N2OTi2 (I4/mmm) | DFT (PBE) | computed band gap Eg 0.6 eV
TaNbO5 (P2/m), +1.2% biaxial strain in the (001) plane | GLLB-SC | computed band gap Eg 4.9 eV
Ba2F3H3Na2 (P-4m2) | GW (G0W0@PBE) | computed band gap Eg 5.6 eV
Ga2N5Sc3 (C2/m) | hybrid DFT (HSE06) | computed band gap Eg 2.3 eV
CSn3O8 (R3m) | DFT (PBE) | computed band gap Eg 0.5 eV
NiAl2 (Immm), -2.4% biaxial strain in the (001) plane, other dimensions held | DFT (PBEsol) | computed band gap Eg 0.0 eV
BiClMg2 (R3m) | PBE+D3(BJ) | computed band gap Eg 0.2 eV
Cd2MgS5Sn2 (Imm2), +0.8% biaxial strain parallel to (010) | DFT (LDA) | computed band gap Eg 0.0 eV
T′-La2O4Pd, P = 8 GPa | DFT (r2SCAN) | computed band gap Eg 0.0 eV
GaSn (P6_3/mmc) | WC | computed band gap Eg 0.0 eV
CaLi4MgSi2 (R3m) | DFT (r2SCAN) | computed band gap Eg 0.0 eV
o-hafnium dioxide (Pca2_1), +2.4% biaxial strain parallel to (001) | PBE0@PBE | computed band gap Eg 7.0 eV [measured: HfO2 (phase not stated): band gap = 5.6 eV (approximate, gate dielectric)]